| formula | space group | system | expt. | functional | remark | result |
|---|---|---|---|---|---|---|
| (001)-oriented KH11C6O2 surface | P-1, #2 | - | - | HSE06, as a correction to r2SCAN+rVV10 | - | HSE06-calculated ionization energy (IE) 6.48 eV; EA (HSE06, most stable surface) -0.05 eV |
| DyAlO3 | Pnma | (010) surface, against: CdTe | - | band alignment (HSE06, as a correction to r2SCAN+rVV10) | about 0.4 eV more on a face of like energy; 4f levels left out | electron injection barrier from CdTe at the most stable face (HSE06) 3.74 eV |
| Ta5Zn | P4/mmm | (102) surface | - | r²SCAN | - | γ_surf 2.66 J m-2 |
| (10-14)-oriented Au2InBi2 surface | P63/mmc, #194 | - | - | r2SCAN+rVV10 | - | γ_surf 0.64 J m-2 |
| Sr2CaSiO5 | P4/ncc, #130 | - | - | HSE06 | - | calculated minimum direct band gap 5.48 eV; calculated energy gap including spin-orbit interaction 5.47 eV |
| LuMnB2 | Pnma | - | - | r²SCAN | - | bulk modulus 134 GPa |
| NdBCS | Cmce, #64 | - | - | r²SCAN | 4f moments left out | total magnetic moment per atom 0.00 μB per atom |
| RbNb3Mo2O14 | P-3m1 | - | - | HSE06 | - | E_form -2.40 eV atom⁻¹ |
| PbTiI6 | P-3m1, #164 | - | - | r2SCAN+rVV10 | - | crystallographic density Dx 4.75 g/cm^3; energy relative to competing phases 17 meV/atom; cohesive energy (E_coh) 2.88 eV atom⁻¹ |
| (100)-oriented PdAlGe2Ir2Te3 surface | P21/c, #14 | - | - | the study of adsorption in HSE06+D4 (starting from r2SCAN+rVV10's structures) | - | E_ads of CO (HSE06+D4) -0.77 eV |
| Gd2MgHfO6 | P21/m, #11 | - | - | r²SCAN | without LO-TO splitting | maximum zone-center phonon frequency (no LO-TO splitting) 733 cm⁻¹ |
| Cs8As2Se7 | P-1, #2 | - | - | r2SCAN+rVV10 | - | E_form -1.11 eV atom⁻¹ |
| CoOs2Au2Al4 | I4/mmm, #139 | - | - | r²SCAN | - | atomic volume 14.0 Å³ per atom |
| Y4HfN5 | R-3m, #166 | - | - | r²SCAN | - | crystallographic density Dx 7.22 g/cm^3; energy relative to competing phases 18 meV/atom; cohesive energy (E_coh) 6.64 eV atom⁻¹; total DOS at the Fermi energy 0.14 per eV per atom |
| Ti3TaO3N | Pmm2, #25 | - | - | r²SCAN | - | calculated energy gap 0.00 eV |
| LiSrAlN2 | P21/c, #14 | - | - | r²SCAN | - | calculated energy gap 2.79 eV |
| Bi2O3 | P-1 | - | Bi2O3 (P21/c): formation enthalpy = -573.9 kJ/mol, or -1.19 eV/atom | r2SCAN+D4 | - | E_form -1.30 eV atom⁻¹ |
| HfPd2Zn | I4/mmm, #139 | - | - | r²SCAN | - | total magnetic moment per atom 0.00 μB per atom |
| (10-10)-oriented CaAl2SiC3 surface | P63mc, #186 | - | - | r²SCAN | - | γ_surf 1.57 J m-2 |
| (101)-oriented Ni10Pd5In5N3 surface | P4/mmm, #123 | ISPIN = 1 | - | r²SCAN | - | γ_surf 1.44 J m-2 |
| AcRhO3 | Pnma, #62 | - | - | r²SCAN | - | E_form -2.36 eV atom⁻¹ |
| Zr3C2N | P4/nmm, #129 | - | - | r²SCAN | - | crystallographic density Dx 6.76 g/cm^3; energy relative to competing phases 30 meV/atom; cohesive energy (E_coh) 7.52 eV atom⁻¹; total DOS at the Fermi energy 0.23 per eV per atom |
| delafossite AgRhO2 | R-3m, #166 | - | - | r²SCAN | - | bulk modulus 164 GPa |
| NaGaO2 | Pnma | Na vacancy | - | the study of a defect (r2SCAN+rVV10, against HSE06's band edges, with one trapped carrier's self-interaction removed) | - | defect formation enthalpy at mid-gap EF under the growth conditions most favourable to the defect 1.36 eV |
| chalcopyrite copper gallium diselenide | - | - | - | r²SCAN | - | formation energy E_f of the most favorable swap defect between two different elements 1.01 eV |
| ScCuGe | P-62m | - | - | HSE06 | - | total magnetic moment per atom 0.00 μB per atom |
| simple cubic antimony | - | - | Sb (R-3m): density = 6.62 g/cm³ (as-cast) | r2SCAN+D4 | - | crystallographic density Dx 6.97 g/cm^3; total DOS at the Fermi energy 0.461 per eV per atom |
| GaAlN2 | Pna21, #33 | - | - | HSE06 | - | calculated minimum direct band gap 4.40 eV |
| Ir3AuBi8 | R-3, #148 | - | - | r2SCAN+rVV10 | - | E_form 0.01 eV atom⁻¹ |
| LaBe12Si | C2/m, #12 | element: Si | - | r²SCAN | - | surface energy for the energetically favored orientation and termination 0.99 J m-2; work function of the most stable termination of the lowest-energy surface 2.01 eV; proportion of silicon on the lowest-energy crystal face as viewed from above 50 % |
| Rb2Zn3Sn2S8 | Cccm, #66 | - | - | HSE06 | - | calculated minimum direct band gap 2.95 eV; calculated energy gap including spin-orbit interaction 2.95 eV |
| calcium indate (CaIn2O4) | Fd-3m, #227 | - | - | r²SCAN | - | E_form -2.25 eV atom⁻¹ |